LC-ωPBE-D3(BJ)/SMD//B3LYP-D4 with no outer waters run on reaction [Pb(H₂O)₆]²⁺ + C₃H₂O₄²⁻ ⇌ [Pb(C₃H₂O₄)(H₂O)₃] + 3 H₂O in aqueous solution, ligand, in any protonation state: malonate (remark: the same calculation in ωB97M-V/SMD missed its lab check; the method's mean absolute error on like measurements is 8.8 log units) finished: log10 K_assoc at T = 25 °C = 12.9
HSE06-D3(BJ)//r2SCAN+rVV10 run on otherwise H-covered Si(001) with a (2×1) reconstruction, reaction AsH2C(CH3)3(g) → AsHC(CH3)3* + H* (dissociative adsorption; AsHC(CH3)3 goes to the Si atom and H to the Ge atom) at the two atoms of one dimer (bare Si and bare Ge), 2.36 nm² cell (remark: r2SCAN+rVV10 missed its lab check on barriers) finished: barrier height referenced to the adsorbed state = 0.64 eV, transition state energy with respect to the isolated reactants = -0.96 eV, energy barrier of the reverse step = 1.54 eV
r2SCAN+rVV10 run on lone tungsten atom on a free-standing one-layer 1T-SnS₂ membrane with one missing S atom in the top face, where it lands from below (remark: this method missed its lab check) finished: z − z_mid, with z_mid the mid-plane of the sheet = -2.51 Å
BEEF-vdW on rescaled rev-vdW-DF2 geometries run on Sb_Si in IrSi(011) (Si-terminated, top-plane site), axes b < a < c (remark: the same calculation in rev-vdW-DF2 missed its lab check on pure metals; reference state: a whole plane shifted sideways, so it may depend on the slab's size) finished: energy of the impurity at this site relative to the same kind of site 4.5 Å deep (negative means more stable here) = -1.73 eV